Simulation summary

| formula | case | method | nearest-neighbor distance from the molecule's Al to surface W [Å] |
|---|---|---|---|
| clean (110) facet of W | triisobutylaluminium adsorbed, A = 1.48 nm² per cell | r2SCAN+rVV10 | 2.71 |